Simulation summary

[r2SCAN+rVV10] NbSbF10 [P-1], (001) surface, ending in F over F and F, from the bulk band edges: valence band maximum below the vacuum level = 10.69 eV
[DD-RSH-CAM] V2O3(SeO4)2 [C2/c], C on O's site, site 8f at 0.24 0.15 0.28 (remark: further charges may be stable): transition level ε(2+/4+) measured from the VBM = 2.38 eV, transition level ε(2+/4+) measured down from the CBM = 3.07 eV, transition level ε(1+/2+) measured from the VBM = 2.59 eV, transition level ε(1+/2+) measured down from the CBM = 2.86 eV
[r2SCAN meta-GGA] RhGa0.233Mg0.767 [Pm-3m], substitutionally disordered alloy: formation enthalpy = -0.59 eV/atom
[HSE06 hybrid DFT] Al8SbAs7 [F-43m], Sb on Al's site, site 16e at 0.62 0.62 0.62 (remark: further charges may be stable): free-to-bound emission linewidth at 300 K (electron capture in charge state +2) = 0.27 eV
[r2SCAN+rVV10] GaOF [Pmmn]: exfoliation energy = 24.9 meV/Å², exfoliation energy = 47 meV atom⁻¹, ionisation energy I of the free-standing layer = 8.52 eV, electron affinity E_EA of the free-standing monolayer = 4.11 eV, single-layer thickness (outermost atoms, center to center) = 4.21 Å
[r2SCAN meta-GGA] La2MnAgAs2O2 [P-4m2], neutral V_Ag, Ag-rich chemical potentials: formation enthalpy = 0.68 eV
[r2SCAN meta-GGA] zircon-type YCrO4, (101) slab, O termination above CrO and 2 O: displacement of surface oxygen atoms away from the middle of the slab = -0.06 Å
[r2SCAN meta-GGA] Ca2V2O7 [P-1], (110) slab, 2 O termination above Ca, from the bulk band edges: CBM depth below vacuum = 4.24 eV
[r2SCAN with HSE06 band edges] Ba2Cu2Cd2S5 [C2/m], La_Ba, at the chemical potential limit most favorable to the defect: formation energy E_f of the defect with charge +1 for a Fermi level at the top of the valence band = 0.10 eV
[r2SCAN meta-GGA] Sc5ZrZn4 [P4/mmm], (100) slab, 5 Sc termination above ZrZn4: electron work function = 3.13 eV
[r2SCAN with HSE06 band edges] β-TaON [P21/c], Ta_i, at the chemical potential limit most favorable to the defect (remark: further charges may be stable): formation energy E_f of the defect with charge +5 for a Fermi level at the top of the valence band = -4.67 eV, formation energy E_f of the defect with charge +4 for a Fermi level at the top of the valence band = -3.46 eV, formation energy E_f of the defect with charge +3 for a Fermi level at the top of the valence band = -1.90 eV, formation energy E_f of the defect with charge +2 for a Fermi level at the top of the valence band = 0.22 eV, formation energy E_f of the defect with charge +1 for a Fermi level at the top of the valence band = 2.45 eV
[r2SCAN with HSE06 band edges] MgAs2 [I4122], Se_As: unpaired electron count at charge +1 = 0.00, unpaired electron count at charge 0 = 1, unpaired electron count at charge -1 = 0.00
[r2SCAN with HSE06 band edges] Sr4Hf3SnO12 [P-1], V_Hf, 1b site (0, 0, 0.5): ZPL (e⁻ capture at q = -3) = 3.98 eV, Franck-Condon shift d_FC for capture of an electron by a center of charge -3 = 1.15 eV, avg. phonon energy (e⁻ capture at q = -3) = 50 meV, lower-bound Huang-Rhys factor for capture of an electron by the defect with charge -3 = 23.2, classical electron capture barrier ΔE_b (initial charge -3) = 1.73 eV, E_em (radiative e⁻ capture, initial charge -3) = 2.82 eV
[r2SCAN meta-GGA] YIrO4 [P21/c], (100) slab, O termination above Y, O and IrO: displacement of surface oxygen atoms away from the middle of the slab = -0.04 Å
[r2SCAN meta-GGA] NiCr2S4 [C2/m], (20-1) slab, S termination above Cr: site-projected magnetic moment of the outermost Cr atoms = 2.54 μ_B, site-projected magnetic moment of the outermost Ni atoms = 1.31 μ_B
[HSE06 hybrid DFT] Ba6Ni5O15 [R32], (10-11) surface, ending in O over BaNi, from the bulk band edges: CBM depth below vacuum = 2.34 eV
[r2SCAN meta-GGA] RuMo2S4 [P-1], (100) slab, S termination above MoS: isotropic part of the surface stress tensor (positive for tension) = 0.1 N/m
[r2SCAN meta-GGA] Mg5In5Ga2 [C2/m], (31-3) surface, ending in Mg5In5Ga2 over Mg5In5Ga2: electron work function = 3.80 eV
[r2SCAN+rVV10] AgCuPSe4 [I-4], (101) surface, ending in Se over Cu: electron work function = 5.58 eV
[RPA+ on HSE06's orbitals] bulk 2H-MoS2, oxygen hopping between interstitial positions, net charge 0 (remark: The program warned of gap_may_close; this method missed its lab check): migration barrier in the (0 0 1) plane = 1.74 eV
[HSE06 hybrid DFT] α-quartz SiO2 [P3221], Ga on Si's site next to interstitial Na (remark: the host may rearrange around Ga_Si–Na_i(-2); Ga_Si–Na_i(-2) may not be converged; some electrons of Ga_Si–Na_i(-2) may be the host's own): transition level ε(2−/0) measured from the VBM = 7.14 eV, transition level ε(2−/0) measured down from the CBM = 0.64 eV
[r2SCAN with HSE06 band edges] aragonite CaCO3, N_O, 8d site (0.09, 0.03, 0.82) (remark: further charges may be stable): unpaired electron count at charge 0 = 1, unpaired electron count at charge -1 = 0.00
[r2SCAN+rVV10 with HSE06 band edges] beta-GeS2 [P21/c], Ge on S's site, site 4e at 0.33 0.03 0.8, in the growth that favours it most: defect formation enthalpy with the Fermi energy at midgap = 1.42 eV
[r2SCAN with HSE06 band edges] kesterite Ag2ZnGeS4 [I-4], N_S, at the chemical potential limit most favorable to the defect: formation energy E_f of the defect with charge +2 for a Fermi level at the top of the valence band = 3.52 eV, formation energy E_f of the defect with charge +1 for a Fermi level at the top of the valence band = 3.71 eV, formation energy E_f of the defect with charge 0 for a Fermi level at the top of the valence band = 3.09 eV, formation energy E_f of the defect with charge -1 for a Fermi level at the top of the valence band = 3.85 eV
[r2SCAN+rVV10 with HSE06 band edges] InAlAs2 [R3m], Al_i (remark: further charges may be stable): full width at half maximum of the emission band at 300 K for hole capture at charge +2 = 0.22 eV
[r2SCAN with HSE06 band edges] Bi2ZnZrO6 [R3], Zn_Zr, at the chemical potential limit most favorable to the defect (remark: further charges may be stable): defect formation enthalpy with the Fermi energy at midgap = -0.50 eV
[r2SCAN with HSE06 band edges] Co3InSnS2 [R-3m], Se on S's site, in the growth that favours it most: defect formation enthalpy with the Fermi energy at midgap = 0.39 eV
[r2SCAN meta-GGA] Ti3TaC4 [Pm-3m], (100) slab, TiTaC2 termination above Ti2C2: electron work function = 3.87 eV
[HSE06 hybrid DFT] CaAgGe2O6 [C2/c], (110) slab, O termination above Ca, from the bulk band edges: valence band maximum below the vacuum level = 7.14 eV
[r2SCAN meta-GGA] NdZnAsO [P4/nmm], (101) slab, As termination above ZnO: displacement of surface arsenic atoms away from the middle of the slab = 0.04 Å
[r2SCAN meta-GGA] (In0.25Ga0.75)2O3 [R-3c], substitutionally disordered alloy: formation enthalpy = -1.97 eV/atom
[PBE0] baddeleyite-type HfO2, (Al_Hf + Li_i) complex: association energy for Al_Hf (q = 0) + Li_i (q = +1) → (Al_Hf-Li_i) (q = +1) (positive = bound) = 0.94 eV, association energy for Al_Hf (q = -1) + Li_i (q = +1) → (Al_Hf-Li_i) (q = 0) (positive = bound) = 1.16 eV